Calculated properties

| compound | space group | case | method | remark | result |
|---|---|---|---|---|---|
| rhombohedral Fe₂Ni₂Ga intermetallic | No. 166 | - | SevenNet-0 (machine-learned potential) | - | elastic stiffness coefficient c44 39.64 GPa; Poisson's ratio (Hill) 0.372; polycrystalline P-wave velocity 4.780 km s⁻¹; aggregate shear-wave velocity VS 2.160 km s⁻¹; ΘD (elastic) 319.4 K |
| Hf3C2 | R-3m | - | MACE-MPA-0 (machine-learned potential) | - | atomic volume 15.0 Å^3/atom |
| AuSn2In | I4/mmm | - | r²SCAN | - | atomic volume 24.0 Å^3/atom |
| ZrVSi | P4/nmm | - | r²SCAN | without LO-TO splitting | ω_max(Γ) 383 1/cm |
| trigonal scandium tin oxide (Sc₆Sn₂O) | No. 164 | - | MACE-MPA-0 (machine-learned potential) | - | atomic volume 20.1 Å^3/atom |
| Rb2Ba2AsSb | P4mm | - | r²SCAN | - | electron effective mass m* 0.29 m_0 |
| tetragonal Zn₃S₂Se | No. 119 | -1.5% (100) biaxial strain, out-of-plane dimension fixed | r²SCAN | - | nearest-neighbor distance averaged over all atoms 2.334 Å; minimum first-shell coordination distance d_min of Se 2.406 Å; d_max from Se to its first coordination shell 2.409 Å |
| orthorhombic ScLuSe₂BrCl | No. 25 | - | HSE06+D3 | - | calculated direct band gap 2.730 eV |
| tetragonal copper cadmium titanium sulfide (Cu₂CdTiS₄) | No. 121 | - | r²SCAN | without LO-TO splitting | ω_max(Γ) 411 1/cm |
| Sr5CaMg2Ag4 | I4/mmm | - | rMS-RPBEl | - | electronic density of states near the Fermi level (within about 0.4 eV) 0.755 states/eV per atom |
| rhombohedral zinc indium tin selenide (Zn₃InSnSe₂) | No. 166 | - | HSE06 | - | formation energy per atom -0.10 eV/atom |
| L12 Ni₃Pt | - | +2% (110) biaxial strain, out-of-plane dimension fixed | PET-OMat-S (machine-learned potential) | - | energy relative to the unstrained structure 14.26 meV atom⁻¹; avg. in-plane stress (+ = tension) 8.956 GPa |